Computed values

| Compound | Space group | Case | Functional | Remark | Maximum host-atom displacement [Å] |
|---|---|---|---|---|---|
| NbEuBa2O6 | I4/m | neutral oxygen-site vacancy (VO) (4-fold site), 30-atom supercell | DFT-PBEsol | - | 0.609 |
| ordered Hf0.75Ti0.25S0.5Se1.5 | P3m1 | neutral native sulfur interstitial (S_i), 48-atom supercell | r2SCAN+D3(BJ) | - | 0.324 |
| K3ZnF6 | I4/m | neutral Li interstitial, 30-atom cell | DFT-r2SCAN | - | 0.859 |
| RbAuI4O12 | C2 | neutral O interstitial, 36-atom cell | DFT-r2SCAN | - | 0.961 |
| Al3Pt4La2Si | P-4m2 | neutral native platinum interstitial (Pt_i), 30-atom supercell | DFT-r2SCAN | - | 0.454 |
| ordered Ga0.5Al1.5BP3 | C2 | neutral interstitial copper (Cu_i), 36-atom supercell | DFT-r2SCAN | - | 0.079 |
| Zr4N3 | I4/mmm | neutral interstitial carbon (C_i), 35-atom supercell | DFT-r2SCAN | - | 0.056 |
| Sn3GeSi10 | R3m | neutral silicon-site vacancy (VSi) (site 4 of 10), 42-atom supercell | DFT-r2SCAN | - | 1.886 |
| Tl2O | R-3m | neutral Cu interstitial, 24-atom cell | r2SCAN+rVV10 | - | 0.842 |
| Sn5Ge7 | P3m1 | neutral interstitial copper (Cu_i), 36-atom supercell | DFT-r2SCAN | - | 0.551 |
| NiCoCaGe2 | I-4m2 | neutral native germanium interstitial (Ge_i), 25-atom supercell | DFT-r2SCAN | - | 1.520 |
| Co3Fe5B8 | Pm | neutral boron-site vacancy (VB) (site 7 of 8), 32-atom supercell | DFT-PBEsol | - | 0.058 |
| GaInCaF6 | P312 | neutral interstitial lithium (Li_i), 27-atom supercell | DFT-HSE06 | - | 1.591 |
| Al4TaTi | Cmcm | neutral interstitial nitrogen (N_i), 36-atom supercell | DFT-r2SCAN | - | 0.103 |
| PdRbCsSe2 | Imm2 | neutral interstitial oxygen (O_i), 35-atom supercell | DFT-r2SCAN | - | 0.502 |
| Cd3BeS2Te2 | R3m | neutral interstitial hydrogen (H_i), 32-atom supercell | DFT-r2SCAN | - | 0.531 |
| Cs4AuBr3 | Cmmm | neutral Cs interstitial, 32-atom cell | DFT-HSE06 | - | 0.677 |
| IrNi2Ge | P4/mmm | neutral H interstitial, 32-atom cell | DFT-r2SCAN | - | 0.036 |
| Ti2PdN | P63/mmc | neutral Pd interstitial, 32-atom cell | DFT-r2SCAN | doubtful: a label or description may not fit the structure that was computed | 0.904 |
| LiSrZnF6 | P312 | neutral F vacancy, 27-atom cell | DFT-r2SCAN | - | 0.471 |
| In2Pd | I4/mcm | neutral interstitial nitrogen (N_i), 24-atom supercell | DFT-r2SCAN | - | 0.140 |
| Ni6CoMn | C2/m | neutral interstitial hydrogen (H_i), 32-atom supercell | DFT-r2SCAN | - | 0.081 |
| SrMg6Au4 | P-6m2 | neutral O interstitial, 33-atom cell | DFT-r2SCAN | - | 0.316 |
| Sr2SnS3Se | Ama2 | neutral H interstitial, 28-atom cell | DFT-HSE06 | - | 0.729 |
| Ga5NPAs3 | Cm | neutral gallium-site vacancy (VGa) (site 2 of 5), 30-atom supercell | DFT-r2SCAN | - | 0.376 |
| Al3Pt | Cmcm | neutral aluminum-site vacancy (VAl) (3-fold site), 32-atom supercell | DFT-r2SCAN | - | 0.205 |
| ordered Hf3.5Zr0.5N3 | Pm | neutral interstitial oxygen (O_i), 28-atom supercell | DFT-r2SCAN | - | 0.096 |
| Ga3BN2P2 | P3m1 | neutral boron-site vacancy (VB), 32-atom supercell | DFT-r2SCAN | - | 0.212 |
| Al3Zn2 | P-3m1 | neutral interstitial boron (B_i), 35-atom supercell | DFT-r2SCAN | - | 0.121 |
| ordered In0.2Ga0.8N | Imm2 | neutral interstitial hydrogen (H_i), 30-atom supercell | DFT-r2SCAN | - | 0.179 |
| V3P | I-4 | neutral interstitial hydrogen (H_i), 32-atom supercell | DFT-r2SCAN | - | 0.074 |
| InTi2 | P63/mmc | neutral interstitial carbon (C_i), 36-atom supercell | DFT-r2SCAN | doubtful: the cell, or its vacuum, may be too small for this result | 1.307 |